Simulation summary

* (101) surface of α-cristobalite SiO<sub>2</sub> with a single-silanol density of 4.9 nm⁻², C atom (in C4H8O; bonded to 3 H and C) of reacted butanal (turned into C4H9O2 (with OH from the slab, on Si)), at a coverage of 0.61/nm²: r2SCAN ΔSCF on r2SCAN+rVV10 geometries (remark: not checked against measurements; other products may be lower) core-level C 1s binding-energy shift (relative to C bonded to 3 H and C in gaseous butanal) -0.66 eV, initial-state part of the C 1s shift (relative to C bonded to 3 H and C in gaseous butanal) -0.03 eV, final-state (screening) part of the C 1s shift (relative to C bonded to 3 H and C in gaseous butanal) -0.63 eV